{"compound": "the reaction Ru(acac)(CO)* → Ru(acac)* + CO* on Ru(0001)", "system": "acac: acetylacetonate", "method": "harmonic transition-state theory on RPBE//rev-vdW-DF2", "log10 of the forward rate constant in s⁻¹ (200 °C)": 3.5, "log10 of the forward rate constant in s⁻¹ (300 °C)": 5.0, "log10 of the forward rate constant in s⁻¹ (400 °C)": 6.0, "log10 of the backward rate constant in s⁻¹ (300 °C, per site at unit coverages)": 4.1}
{"compound": "α-quartz SiO2(0001) with 9.7 F per nm²", "system": "etch step (*O)SiF3 + HF(g) → *OH + SiF4(g) (HF breaking the last Si-O back bond; once the site has reacted with 1 HF), 1.44 nm² cell", "method": "rev-vdW-DF2//r2SCAN+rVV10", "remark": "r2SCAN+rVV10 missed its lab check on barriers", "activation barrier (from the adsorbed state) [eV]": 1.04, "transition-state energy (relative to the separated reactants) [eV]": 0.80, "reverse barrier (from the adsorbed products) [eV]": 1.33}
{"compound": "gas-phase dissociative electron attachment e⁻ + Sn(OMe)3 → Sn(OMe)2⁻ + OCH3", "method": "B2GP-PLYP-D3(BJ)//ωB97X-D3(BJ)", "remark": "not checked against measurements", "thermochemical threshold energy at 0 K [eV]": 0.53}
{"compound": "epitaxial In₀.₅Ga₀.₅As/InP(001) stack with In₀.₅Ga₀.₅As strained to the in-plane lattice constant of InP", "system": "interface ID: 2", "method": "HISS", "remark": "the alloy is an ordered stand-in; not checked against measurements", "conduction band offset (CBM of InP less that of In0.5Ga0.5As) [eV]": 0.37}
{"compound": "Si dangling bond backed by two Si and one Ge near the interface of the HfO₂/SiO₂ stack on Si₀.₇₅Ge₀.₂₅(001) strained to Si", "system": "0.5 Å below interface 1 on the Si₀.₇₅Ge₀.₂₅ side, top SiO₂/Si₀.₇₅Ge₀.₂₅(001) interface", "method": "hybrid DFT (HSE06)", "remark": "one site in one model; this method failed its lab check on Si and SiC", "vertical level above valence band of Si0.75Ge0.25 (charge 0 to -1) [eV]": 0.93, "relaxation energy after the vertical transition (charge 0 to -1) [eV]": 0.36, "vertical level above valence band of Si0.75Ge0.25 (charge -1 to 0) [eV]": 0.14, "relaxation energy after the vertical transition (charge -1 to 0) [eV]": 0.43, "mass-weighted displacement ΔQ between the charge states (0/-1) [amu^½ Å]": 3.1}
{"compound": "otherwise H-covered 4H-SiC(000-1) with bilayer steps", "system": "reaction SiHCl3(g) → SiHCl2* + Cl* (dissociative adsorption; SiHCl2 goes to the C atom and Cl to the Si atom) at an atom of a step's edge and a top atom bonded to it (bare Si and bare C), 2.62 nm² cell", "method": "ωB97M-V//r2SCAN+rVV10", "remark": "not checked against measurements", "adsorption energy before reaction (negative if bound) [eV]": -0.60, "reaction energy (from the separated reactants to the product) [eV]": -3.62}
{"compound": "the second transition state in the aqueous cleavage of the Hf-O bond of Hf(OH)3-OZr(OH)3 (a cluster model of doped or mixed HfO2) by F⁻", "system": "3 further explicit waters, etchant at 1 mol/L, a path on which the metal first binds the new group; at this point: 2 H transfers", "method": "ωB97M-V/SMD//B3LYP-D4", "Hf-O Wiberg bond order (bond to the leaving group)": 0.62, "intrinsic atomic orbital charge on the central Hf [e]": 1.76, "intrinsic atomic orbital charge on the leaving O [e]": -0.86}
{"compound": "decomposition of adsorbed COH to adsorbed OH and adsorbed atomic carbon on Al/Ir-terminated IrAl(110)", "method": "RPBE//rev-vdW-DF2", "remark": "not checked against measurements", "reaction energy (each species adsorbed separately) [eV]": 0.87}
{"compound": "aqueous-phase Si–O bond scission in the SiO₂ cluster model Si(OSiH₃)₃-OH by HO₂⁻ without O–O cleavage in the anion", "system": "1 M etchant, 3 more waters treated explicitly, associative channel", "method": "r2SCAN-D4/SMD//B3LYP-D4", "remark": "this method missed its lab check; the change with temperature is unreliable", "log10 of the Eyring rate per bond in s⁻¹ (80 °C, 1 mol/L of etchant)": 1.9}
{"compound": "bare α-Al2O3(0001)", "system": "C atom (bonded to 3 H and Ga; C-Ga 1.98 Å) of intact adsorbed GaMe3, coverage 0.73 per nm²", "method": "r2SCAN+rVV10", "remark": "at best metastable, as a reacted form is lower", "shortest bond length C-H [Å]": 1.09, "longest bond length C-H [Å]": 1.10, "height above the adsorbate-free surface's top heavy atom [Å]": 2.5}
{"compound": "reaction Rh(C2H4)2(Cp)* → Rh(cyclo[CCHCHCHCH])(C2H4)2* + H* on Rh(111) precovered with 5.1 H per nm²", "system": "surface cell area 1.57 nm²", "method": "harmonic transition-state theory on RPBE//rev-vdW-DF2", "remark": "may be too fast, as any rise to the separated fragments isn't counted; the reactant is unbound in this method, so this means little", "log10 of the forward rate constant in s⁻¹ (200 °C)": 9.2, "log10 of the forward rate constant in s⁻¹ (300 °C)": 9.9, "log10 of the forward rate constant in s⁻¹ (400 °C)": 10.5}
{"compound": "V_O with added F near the a-Al₂O₃/a-InGaZn₄O₇ interface", "system": "at a depth of 2.2 Å in amorphous InGaZn₄O₇ from interface 1", "method": "HISS", "remark": "one site in one model; not checked against measurements", "binding energy (positive if bound) relative to a free F atom (charge +1 before and after) [eV]": 6.34, "binding energy (positive if bound) relative to a free F atom (Fermi level at the CBM of amorphous InGaZn4O7) [eV]": 5.20}
{"compound": "Y-doped polar orthorhombic HfO₂ (Pca2₁) with Y on 6.25% of cation sites and charge-compensating vacancies on 1.56% of O sites", "system": "(111) film, +1% biaxial strain, one Hf₃₀Y₂O₆₃ SQS", "method": "DFT (r2SCAN)", "remark": "not checked against measurements", "mean static permittivity (at fixed strain)": 23.0, "static permittivity normal to the film (at fixed strain)": 21.8, "mean optical permittivity": 4.63, "static permittivity along the long axis a (at fixed strain)": 19.8, "static permittivity along b (at fixed strain)": 24.6, "static permittivity along the polar axis c (at fixed strain)": 24.6}
{"compound": "S substituting for Al at the Σ7 (321)[-111] symmetric tilt grain boundary in CsCl-type RuAl", "system": "3.0 solute atoms per nm²", "method": "LAK + Landauer transport", "remark": "the same calculation in r2SCAN missed its lab check on pure metals' clean boundaries; may not be converged", "specific resistance added to the clean boundary's [fΩ m²]": -0.090, "specific resistance [fΩ m²]": 1.09, "mean electron reflection probability [%]": 59.7, "Landauer conductance per area [×10¹⁵ S/m²]": 0.5499}
{"compound": "splitting of the silicon–hydrogen bond of Si(GeH₃)(SiH₃)₂–H (a cluster mimicking SiGe) by the OH⁻ anion in water", "system": "3 additional explicit water molecules, 1 M etchant, associative pathway, not the lowest path found", "method": "ωB97M-V/C-PCM//B3LYP-D4", "remark": "this method missed its lab check", "Gibbs energy barrier at 25 °C (largest rise from the reactants or any minimum reached first) [kJ/mol]": 73.5}
{"compound": "amorphous InGaZnO4", "system": "O atom (bonded to 1 In, 1 Ga and 1 Zn; 2.55 Å from the defect) at an O vacancy holding one H (charge -1; as H on metal; the missing O was bonded to 1 In and 2 Zn; nearest metals Zn at 1.9 Å, In at 2.2 Å, Zn at 2.4 Å, Ga at 3.0 Å and Zn at 3.5 Å)", "method": "HSE06 on r2SCAN geometries", "remark": "such values missed their lab check; a learned potential made the glass; metals trap two of the electrons, and in HSE06 such forms are almost never as stable as charge +1", "quadrupole coupling C_Q of ¹⁷O [MHz]": 5.88}
{"compound": "FeSi-type PtGa", "system": "structure optimized with r2SCAN", "method": "hybrid DFT (HSE06)", "ballistic conductance per area (across the (001) plane) [×10¹⁵ S/m²]": 0.279, "ballistic conductance per area (across the (110) plane) [×10¹⁵ S/m²]": 0.278, "ballistic conductance per area (across the (111) plane) [×10¹⁵ S/m²]": 0.283}
{"compound": "dissociation of adsorbed Ti(NH₃)Br₂ into adsorbed Ti(NH₃)Br and Br on the N/Ti-terminated TiN(100) surface", "method": "harmonic transition-state theory on optB88-vdW//rev-vdW-DF2", "remark": "the same calculation in rev-vdW-DF2 missed its lab check on barriers", "log10 of the forward rate constant in s⁻¹ (200 °C)": 3.1, "log10 of the forward rate constant in s⁻¹ (300 °C)": 5.0, "log10 of the forward rate constant in s⁻¹ (400 °C)": 6.4}
{"compound": "model 2 of the a-SiO₂/a-InGaZnO₄ interface with a nearby oxygen vacancy", "system": "1.2 Å into the amorphous InGaZnO4 from interface 1, total charge +2, reaction: H in the O vacancy + H on a nearby anion → the vacancy + H2", "method": "HISS + transition-state theory with a kT/h prefactor", "remark": "one path at one site in one model; not checked against measurements", "log10 of the zero-point-corrected reverse rate per second (at 125 °C)": 10.9, "log10 of the zero-point-corrected reverse rate per second (at 400 °C)": 11.9}
{"compound": "amorphous Si3N4 with 4.3 NH2 and 4.3 NH per nm²", "system": "reaction [C2H3O2]* + Mo(MeCp)(CO)2(NO) → [C2H3O2]Mo(MeCp)(CO)(NO)* + CO (Mo(MeCp)(CO)2(NO) = dicarbonyl(methylcyclopentadienyl)(nitrosyl)molybdenum) at a full inhibitor layer of acetic acid (bound by AcOH + NH2* → C2H3O2* + NH3; 4.3 per nm²), 1.16 nm² cell, gas at 10 Pa", "method": "transition-state theory on optB88-vdW//r2SCAN+rVV10", "remark": "not checked against measurements; an unconfirmed saddle; its edge-sharing tetrahedra may be unusually reactive; one patch of a glass that a learned potential made; the slab has a lower form; with estimated vibrations", "log10 of the net rate per site in s⁻¹, ignoring competing reactions (150 °C)": -12.6, "log10 of the net rate per site in s⁻¹, ignoring competing reactions (250 °C)": -10.5, "log10 of the net rate per site in s⁻¹, ignoring competing reactions (350 °C)": -9.1}
{"compound": "gas-phase reaction ZnHBr → Zn + HBr", "method": "CCSD(T)//PBE0-D3(BJ)", "remark": "not checked against measurements", "activation enthalpy at 298 K (one step) [kJ/mol]": 270.2}
{"compound": "amorphous Ta₂O₅ with 4.7 OH per 100 Å² of surface", "system": "reaction O-H* + Ru(EtCp)2 → O-Ru(EtCp)* + EtCpH (Ru(EtCp)2 = bis(ethylcyclopentadienyl)ruthenium) at a full inhibitor layer of aniline (bound by aniline + OH* → C6H6N* + H2O; 3.9 per nm²), less one molecule per cell,, in-plane cell area 1.27 nm², pressure of the gas 10 Pa", "method": "transition-state theory on rev-vdW-DF2//r2SCAN+rVV10", "remark": "not checked against measurements; crowded by its periodic images; from a constrained structure, not a true saddle; one patch of a glass that a learned potential made; the slab has a lower form; with estimated vibrations", "Arrhenius activation energy of the reaction from the adsorbed state (250 °C) [eV]": 1.09, "log10 of the rate constant of the reaction from the adsorbed state in s⁻¹ (250 °C)": 1.6, "log10 of the forward rate per site in s⁻¹, ignoring the reverse reaction (250 °C)": -7.3}
{"compound": "amorphous indium gallium zinc oxide with an atomic ratio of In:Ga:Zn = 4:2:3", "system": "H atom (of a hydroxyl; nearest O at 0.981 and 2.03 Å; its O has In at 2.20 Å (which has 5 O), In at 2.23 Å (6 O), Zn at 2.31 Å (3 O)) at interstitial H (charge -1; as a hydroxyl; nearest metals Zn at 2.6 Å, In at 2.6 Å, In at 2.7 Å, Ga at 2.8 Å and Ga at 3.1 Å)", "method": "LAK on r2SCAN geometries", "remark": "such values missed their lab check, which had only other elements; a learned potential made the glass; it may ionize in a larger cell; metals trap two of the electrons, and in HSE06 such forms are almost never as stable as charge +1", "quadrupole coupling C_Q of ²H [MHz]": 0.251, "field-gradient asymmetry η": 0.04}
{"compound": "the gas-phase dissociation TiEtCl → TiEt + Cl", "method": "ωB97M-V//ωB97X-D3(BJ)", "remark": "not checked against measurements", "bond dissociation energy at 0 K [eV]": 5.06}